- orthorhombic TiMo3 (Immm): G0W0@r2SCAN inelastic lifetime τ of 2 eV electrons in the G0W0 approximation 12.2 fs, G0W0 electron inelastic mean free path at 2 eV 5.8 nm, G0W0 electron inelastic mean free path at 5 eV 1.1 nm, τh at 2 eV (G₀W₀) 6.5 fs, hole IMFP at 2 eV (G0W0) 1.8 nm
- rhombohedral SrCu4As2 (R-3m): G0W0@r2SCAN inelastic lifetime τ of 2 eV electrons in the G0W0 approximation 10.6 fs, G0W0 electron inelastic mean free path at 2 eV 6.2 nm, G0W0 electron inelastic mean free path at 5 eV 1.9 nm, τh at 2 eV (G₀W₀) 9.2 fs, hole IMFP at 2 eV (G0W0) 2.24 nm
- rhombohedral Pt2AuZn4 (R-3m), start: r²SCAN: G0W0@r2SCAN inelastic lifetime τ of 2 eV electrons in the G0W0 approximation 13.0 fs, G0W0 electron inelastic mean free path at 2 eV 14.9 nm, τh at 2 eV (G₀W₀) 13.6 fs, hole IMFP at 2 eV (G0W0) 4.7 nm, G0W0 electron inelastic mean free path at 5 eV 3.0 nm
- rhombohedral Rh3Pd2 (R-3m): G0W0@r2SCAN inelastic lifetime τ of 2 eV electrons in the G0W0 approximation 4.1 fs, G0W0 electron inelastic mean free path at 2 eV 5.7 nm, G0W0 electron inelastic mean free path at 5 eV 2.7 nm, τh at 2 eV (G₀W₀) 2.3 fs, hole IMFP at 2 eV (G0W0) 1.1 nm
- tetragonal ordered Hf2In2.5Al0.5 (P4/m): G0W0@r2SCAN inelastic lifetime τ of 2 eV electrons in the G0W0 approximation 8.0 fs, G0W0 electron inelastic mean free path at 2 eV 2.9 nm, G0W0 electron inelastic mean free path at 5 eV 0.67 nm, τh at 2 eV (G₀W₀) 6.3 fs, hole IMFP at 2 eV (G0W0) 2.6 nm
- hexagonal HfN (P-6m2): G0W0@r2SCAN inelastic lifetime τ of 2 eV electrons in the G0W0 approximation 5.1 fs, G0W0 electron inelastic mean free path at 2 eV 2.1 nm, G0W0 electron inelastic mean free path at 5 eV 1.5 nm, τh at 2 eV (G₀W₀) 2.6 fs, hole IMFP at 2 eV (G0W0) 1.2 nm
- tetragonal CaInP (P4/nmm): G0W0@r2SCAN inelastic lifetime τ of 2 eV electrons in the G0W0 approximation 7.1 fs, G0W0 electron inelastic mean free path at 2 eV 7.1 nm, G0W0 electron inelastic mean free path at 5 eV 1.9 nm, τh at 2 eV (G₀W₀) 1.8 fs, hole IMFP at 2 eV (G0W0) 0.9 nm
- B33 ZrPt: G0W0@r2SCAN inelastic lifetime τ of 2 eV electrons in the G0W0 approximation 6.4 fs, G0W0 electron inelastic mean free path at 2 eV 2.04 nm, G0W0 electron inelastic mean free path at 5 eV 0.6 nm, τh at 2 eV (G₀W₀) 7.7 fs, hole IMFP at 2 eV (G0W0) 3.4 nm